DFT results

Crystal & Symmetry & System & Theory & Result \\
\hline
Ga2AsSb & P3m1 & (11-20) surface, 6.3 Å film & PBE & ionization energy 5.0 eV \\
Ti2HfCN2 & I4/mmm & (110) surface, 6.6 Å film & r²SCAN & surface formation energy 1.4 J/m^2 \\